First-principles data

diamond cubic Si [Fd3̄m, cubic], B_Si-Zn_Si pair, charge 0, spin 1/2, about Cs symmetry, nucleus: Si with 4 Si at 2.36 to 2.37 Å, 3.81 Å from the atom with the most spin, mean of 2 alike, the lower in isotropic coupling's size of 2 such
functional: HSE06
remark: the ground state is unsure; probably depends on the cell's size
Voronoi spin population of the atom: 0.020 electrons
site-projected net spin of s character (PAW sphere): 0.001 electrons
p-orbital spin population in the atom's PAW sphere: 0.009 electrons